Simulation summary

Formula  System  Theory  Remark  Result
amorphous InGaZnO4 with 6.9 OH/nm²  bis(ethylcyclopentadienyl)ruthenium adsorbed on a full inhibitor layer of butanethiol (bound by BuSH + OH* → C4H9S* + H2O; 5.2 per nm²), surface cell area 1.16 nm²  r2SCAN+rVV10  one patch of a glass that a learned potential made; the slab has a lower form  shortest distance from the molecule's H to an inhibitor's H 2.27 Å; height of the precursor's Ru above the undisturbed layer's top heavy atom 1.5 Å; net Bader charge of the adsorbed molecule 0.01 e
monoclinic P21/c HfO2 co-doped with Ca (6.25%) and Mo (6.25%) on the cation sublattice  no applied stress, one SQS realization with cell contents Hf28Ca2Mo2O64  r2SCAN+rVV10  -  density 9.518 g/cm³; effective polar phonon frequency 332 cm-1
bare W(110)  reaction C4H10N* → C4H9N + H* at a full inhibitor layer of butylamine (bound by BuNH2 → C4H10N* + ½ H2; 6.1 per nm²), 1.48 nm² cell  transition-state theory on rev-vdW-DF2//r2SCAN+rVV10  r2SCAN+rVV10 missed its lab check on layers' densities and losses; the loss may only thin the layer  log10 of the net rate per site in s⁻¹, ignoring competing reactions (150 °C) 3.0; log10 of the net rate per site in s⁻¹, ignoring competing reactions (250 °C) 5.0; log10 of the net rate per site in s⁻¹, ignoring competing reactions (350 °C) 6.3; log10 of the net rate per site in s⁻¹, ignoring competing reactions (450 °C) 7.3
the product complex of the gas-phase ligand exchange HfF4 + Al(C2H5)3 → Hf(C2H5)F3 + Al(C2H5)2F  singlet  ωB97X-D3(BJ)  -  entropy at 298 K and 1 bar relative to the separated reactants -168.4 J/(mol K); F-Al distance (additional bond between the two reactants) 1.82 Å; F-Al Mayer bond order (additional bond between the two reactants) 0.58; total Hirshfeld charge on the first reactant's atoms -0.12 e